DFT results

C on Si's site near the interface of nitrided SiO2 on 4H-SiC(11-20), in 4H-SiC, d = 3.7 Å from interface 2, site CN = 4 (C)
functional: hybrid DFT (HSE06)
remark: one site in one model
net spin polarization N↑ − N↓ in charge state 0: 0.00 μB
nearest-neighbor distance of the C atom, to C, charge state 0: 1.654 Å
q_IAO(C), charge state 0: 0.09 e

Cr substitution at W paired with a neighbouring H adatom, free-standing 2D 2H-WSe₂
functional: hybrid DFT (HSE06)
remark: the same atoms are lower as another defect; may be a broken-symmetry spin state; such sites, shapes and spins missed their lab check
overall spin moment when the charge is 0: 1 μB
overall spin moment when the charge is -1: 2 μB

an O vacancy near the interface of amorphous HfO2 on amorphous InGa3Zn2O8, 4.0 Å into the amorphous InGa3Zn2O8 from interface 2, at a site bonded to 1 Ga + 3 In
functional: hybrid DFT (HSE06)
remark: one site in one model
net spin polarization N↑ − N↓ in charge state +2: 0.00 μB
shortest interatomic distance across the vacant site, Ga-In, for charge state q = +2: 3.50 Å

V_O with 2 N substituting for 2 adjacent O, near the amorphous SiO₂/amorphous InGaZnO₄ interface, 1.3 Å into the a-InGaZnO₄ from interface 1
functional: hybrid DFT (HSE06)
remark: one site in one model
net spin polarization N↑ − N↓ in charge state -2: 0.00 μB

Mo on Te's site beside a vacancy of Te across the layer in free-standing monolayer 2H-MoTe₂
functional: hybrid DFT (HSE06)
remark: the spin is unsure; may be a broken-symmetry spin state; such sites, shapes and spins missed their lab check
overall spin moment when the charge is 0: 0.0 μB

V_O near the orthorhombic Hf₀.₅Zr₀.₅O₂(100)/amorphous SiO₂ interface, distance from interface 1 into o-Hf₀.₅Zr₀.₅O₂: 3.0 Å, site bonded to 2 hafnium and 2 zirconium atoms
functional: hybrid DFT (HSE06)
remark: one site in one model
net spin polarization N↑ − N↓ in charge state -2: 0.00 μB
minimum Zr–Zr distance across the vacancy (q = -2): 3.32 Å

one Ar atom on free-standing monolayer h-BN with a ten-atom hole (two fused rings) whose 8 rim atoms each carry one H, the relaxed defect's two sides differ, and one is called the upper, in its physisorption well on the upper side
functional: r2SCAN+rVV10
total magnetization: 0.00 μB

N dangling bond (backed by three Ga) near the interface of HfO₂ on GaN(0001), 1.3 Å from the HfO₂/N-face GaN(0001̄) interface (interface 2), on the GaN side
functional: hybrid DFT (HSE06)
remark: one site in one model
net spin polarization N↑ − N↓ in charge state -1: 0.00 μB
shortest bond length of the N atom, to Ga, charge state -1: 1.848 Å
q_IAO(N), charge state -1: -0.93 e

Si on B's site beside a vacancy of N in free-standing monolayer h-BN
functional: hybrid DFT (HSE06)
remark: such sites, shapes and spins missed their lab check
overall spin moment when the charge is +2: 0.0 μB
Si–N bond length to the nearest neighbor (q = +2): 1.65 Å
Bader partial charge on the Si atom, cell charge +2: 1.94 e
overall spin moment when the charge is +1: 1 μB
Si–N bond length to the nearest neighbor (q = +1): 1.70 Å
Bader partial charge on the Si atom, cell charge +1: 1.98 e

O vacancy with added N near the amorphous Al₂O₃/amorphous InGaZn₄O₇ interface, 1.9 Å into the a-Al₂O₃ from interface 1
functional: hybrid DFT (HSE06)
remark: one site in one model
net spin polarization N↑ − N↓ in charge state -1: 0.00 μB
shortest bond length of the N atom, to Al, charge state -1: 1.807 Å
q_IAO(N), charge state -1: -1.16 e

Al_i in Si-rich a-SiN:H with 13 at.% H, charge state q = +3, lowest-energy site per supercell, averaged over supercells
functional: DFT (r2SCAN)
remark: the glass is a bond-switching model
total magnetisation: 0 μB

one B atom on ML h-BN (freestanding, no defects), where the atom lands
functional: RPBE-D3(0) on r2SCAN+rVV10 geometries
total magnetization: 1 μB

a Ge vacancy near the interface of SiO2 on relaxed Si0.75Ge0.25(001), 7.9 Å into the Si0.75Ge0.25 from interface 1, at a site bonded to 1 Ge + 3 Si
functional: hybrid DFT (HSE06)
remark: one site in one model
net spin polarization N↑ − N↓ in charge state +1: 1 μB
shortest interatomic distance across the vacant site, Si-Ge, for charge state q = +1: 3.34 Å
highest Hirshfeld atomic spin density, on Si, q = +1: 0.45 μB

N dangling bond (backed by two Si) near the interface of SiO2 on Si3N4 (model 2), 5.1 Å into the a-Si₃N₄ from interface 1
functional: hybrid DFT (HSE06)
remark: one site in one model
net spin polarization N↑ − N↓ in charge state -1: 0.00 μB
shortest bond length of the N atom, to Si, charge state -1: 1.621 Å
q_IAO(N), charge state -1: -1.19 e

N on O's site with added H near the interface of amorphous HfO2 on amorphous InGaZn4O7, 2.7 Å into the amorphous InGaZn4O7 from interface 1
functional: hybrid DFT (HSE06)
remark: one site in one model; the passivant doesn't stay bonded at the defect
net spin polarization N↑ − N↓ in charge state +1: 1 μB
highest Hirshfeld atomic spin density, on N, q = +1: 0.68 μB

one N atom on free-standing pristine monolayer 1H-MoS2, where it lands
functional: rev-vdW-DF2 on r2SCAN+rVV10 geometries
total magnetization: 1 μB

substitutional defect Ge_Ga in an unsupported GaSe sheet one monolayer thick
functional: hybrid DFT (HSE06)
remark: such sites, shapes and spins missed their lab check
overall spin moment when the charge is -1: 0.0 μB
Ge–Se bond length to the nearest neighbor (q = -1): 2.53 Å
Bader partial charge on the Ge atom, cell charge -1: 0.50 e

a regular Si atom (as a self-trapping site) near the interface of monoclinic HfO2(001) on amorphous SiO2, 0.6 Å into the amorphous SiO2 from interface 1, at a site bonded to 4 O
functional: hybrid DFT (HSE06)
remark: one site in one model
net spin polarization N↑ − N↓ in charge state 0: 0.00 μB

an O vacancy with added N near the interface of amorphous HfO2 on amorphous In3GaZn2O8, 0.5 Å into the amorphous In3GaZn2O8 from interface 2
functional: hybrid DFT (HSE06)
remark: one site in one model
net spin polarization N↑ − N↓ in charge state 0: 1 μB
shortest bond length of the N atom, to Zn, charge state 0: 1.936 Å
q_IAO(N), charge state 0: -0.90 e
highest Hirshfeld atomic spin density, on N, q = 0: 0.74 μB

Nb_Mo defect in freestanding single-layer 2H-MoS₂ at −2% biaxial strain
functional: hybrid DFT (HSE06)
remark: such sites, shapes and spins missed their lab check
overall spin moment when the charge is 0: 1 μB
Nb–S bond length to the nearest neighbor (q = 0): 2.40 Å
Bader partial charge on the Nb atom, cell charge 0: 1.70 e
overall spin moment when the charge is -1: 0.0 μB
Nb–S bond length to the nearest neighbor (q = -1): 2.42 Å
Bader partial charge on the Nb atom, cell charge -1: 1.68 e

oxygen vacancy near the a-Al₂O₃/a-In₃GaZn₂O₈ interface, at a depth of 5.4 Å in amorphous In₃GaZn₂O₈ from interface 1, with 3 In and 1 Zn nearest neighbors
functional: hybrid DFT (HSE06)
remark: one site in one model
net spin polarization N↑ − N↓ in charge state 0: 0.00 μB
shortest interatomic distance across the vacant site, In-Zn, for charge state q = 0: 3.42 Å

Cl_S defect in freestanding single-layer 2H-WS₂ at −2% biaxial strain
functional: hybrid DFT (HSE06)
remark: such sites, shapes and spins missed their lab check
overall spin moment when the charge is -1: 0.0 μB
Cl–W bond length to the nearest neighbor (q = -1): 2.58 Å
Bader partial charge on the Cl atom, cell charge -1: -0.56 e

interstitial hydrogen near the Si(001)/SiO₂ interface (model 2), 0.1 Å into the Si from interface 2, bonded to 2 Si at charge +1, bonded to 1 Si at charge -1
functional: hybrid DFT (HSE06)
remark: one site in one model
net spin polarization N↑ − N↓ in charge state 0: 1 μB
shortest bond length of the H atom, to Si, charge state 0: 1.497 Å
q_IAO(H), charge state 0: -0.17 e
highest Hirshfeld atomic spin density, on Si, q = 0: 0.54 μB

individual N atom on a defect-free, free-standing trigonal prismatic (1H) WS₂ monolayer, at its deepest site
functional: RPBE-D3(0) on r2SCAN+rVV10 geometries
remark: a lower state that displaces an atom of the sheet isn't counted
total magnetization: 1 μB

an O vacancy near the interface of amorphous HfO2 on amorphous In2O3, 1.6 Å into the amorphous In2O3 from interface 2, at a site bonded to 4 In
functional: hybrid DFT (HSE06)
remark: one site in one model
net spin polarization N↑ − N↓ in charge state +2: 0.00 μB
minimum In–In distance across the vacancy (q = +2): 3.48 Å

N_O-H complex near the amorphous Al₂O₃/bixbyite In₂O₃(001) interface, site in bixbyite In₂O₃, depth 7.2 Å, origin at interface 1
functional: hybrid DFT (HSE06)
remark: one site in one model; the passivant doesn't stay bonded at the defect
net spin polarization N↑ − N↓ in charge state +1: 1 μB
highest Hirshfeld atomic spin density, on N, q = +1: 0.75 μB

substitutional defect Au_Mo in an unsupported 2H-MoSe₂ sheet one monolayer thick
functional: hybrid DFT (HSE06)
remark: the spin is unsure; may be a broken-symmetry spin state; such sites, shapes and spins missed their lab check
overall spin moment when the charge is +1: 0.0 μB
overall spin moment when the charge is -1: 0.0 μB

O vacancy near the Al₂O₃/4H-SiC(0001) interface, 0.5 Å into the amorphous Al2O3 from interface 2, the C face, (000-1), of 4H-SiC against Al2O3, at a site bonded to 1 Al + 1 C
functional: hybrid DFT (HSE06)
remark: one site in one model; the carrier is trapped on other atoms nearby
net spin polarization N↑ − N↓ in charge state -1: 1 μB
shortest interatomic distance across the vacant site, C-Al, for charge state q = -1: 2.23 Å
highest Hirshfeld atomic spin density, on C, q = -1: 0.55 μB

free-standing puckered SnS ML with N at one S site
functional: hybrid DFT (HSE06)
remark: such sites, shapes and spins missed their lab check
overall spin moment when the charge is +1: 0.0 μB
N–Sn bond length to the nearest neighbor (q = +1): 2.01 Å
Bader partial charge on the N atom, cell charge +1: -1.56 e
overall spin moment when the charge is 0: 1 μB
N–Sn bond length to the nearest neighbor (q = 0): 2.04 Å
Bader partial charge on the N atom, cell charge 0: -1.52 e

extra H atom at an interstitial site near the amorphous HfO₂/amorphous Al₂O₃ interface, within amorphous HfO₂, 2.3 Å off interface 2, attached to 1 O in charge state q = +1, to 2 Hf in charge state q = -1
functional: hybrid DFT (HSE06)
remark: one site in one model; the H stays a proton, with its electrons on the stack's own atoms
net spin polarization N↑ − N↓ in charge state 0: 1 μB
shortest bond length of the H atom, to O, charge state 0: 0.970 Å
q_IAO(H), charge state 0: 0.38 e
highest Hirshfeld atomic spin density, on Hf, q = 0: 0.61 μB

vacancy of Pd in free-standing monolayer PdSe2 (pentagonal)
functional: hybrid DFT (HSE06)
remark: such sites, shapes and spins missed their lab check
overall spin moment when the charge is -1: 1 μB
overall spin moment when the charge is -2: 0.0 μB

interstitial O near the interface of amorphous HfO2 on amorphous InGaZnO4, 0.5 Å into the amorphous HfO2 from interface 1, bonded to 1 O + 1 Zn at charge +2, bonded to 1 Hf + 1 In + 1 Zn at charge -2
functional: hybrid DFT (HSE06)
remark: one site in one model; a broken-symmetry spin state; its depth differs with its charge
net spin polarization N↑ − N↓ in charge state +2: 0.00 μB
nearest-neighbor distance of the O atom, to O, charge state +2: 1.285 Å
q_IAO(O), charge state +2: -0.24 e
highest Hirshfeld atomic spin density, on O, q = +2: 0.75 μB